Computed values

Formula	Space group	Case	Method	Remark	Surface energy [J/m^2]
La<sub>2</sub>ZnIn	P4/mmm	(110) slab, thickness t = 5.3 Å	r2SCAN+SOC	doubtful: the cells may differ in a second way, such as a distortion that only some of them made, so their differences needn't come from the stated change	0.85
YPt<sub>2</sub>Si	Pnma	(100) slab, thickness t = 7.3 Å	DFT (LDA)	doubtful: it includes the strain energy of another functional's geometry	2.10
Au<sub>2</sub>Cu<sub>3</sub>Al<sub>2</sub>	C2/m	(001) slab, thickness t = 6.3 Å	DFT-r2SCAN	-	1.21
YAl<sub>3</sub>O<sub>6</sub>	C2/c	(001) slab, thickness t = 10.2 Å	DFT-PBEsol	-	1.41
Ca<sub>2</sub>YAg	P4mm	(110) slab, thickness t = 10.3 Å	MACE-MPA-0 (machine-learned potential)	-	0.55
BaAgSn	P4/nmm	(100) slab, thickness t = 7.3 Å	r2SCAN+SOC	-	0.63
Zn<sub>2</sub>OS	I-42d	(110) slab, thickness t = 8.7 Å	rMS-RPBEl	doubtful: it includes the strain energy of another functional's geometry	0.46
(11-20) trigonal ordered Rb0.5K2.5P surface	P3m1, No. 156	film 14.1 angstroms in thickness	vdW-DF-cx	doubtful: it includes the strain energy of another functional's geometry	0.41
MoAl	Fd-3m	(001) slab, thickness t = 9.3 Å	DFT-r2SCAN	-	2.42
AuCuSi	F-43m	(110) slab, thickness t = 8.1 Å	r2SCAN+rVV10+SOC	-	1.18
InAlSbAs	P3m1	(11-20) slab, thickness t = 17.3 Å	PET-MAD-S 1.6+D3(BJ) (machine-learned potential)	-	0.65
CsRbPdS<sub>2</sub>	Imm2	(100) slab, thickness t = 11.0 Å	rVV10	doubtful: it includes the strain energy of another functional's geometry	0.75